First-principles data

According to PBE0, lithium gadolinium tetrafluoride [I4$_{1}$/a] has a unit-cell edge length a of 5.229 Å and a c of 10.995 Å. At the r2SCAN+rVV10 level, millerite (nickel sulphide) shows a unit-cell edge length a of 9.465 Å and a c of 3.120 Å. When it is measured, a = 9.616, c = 3.152 Å (millerite).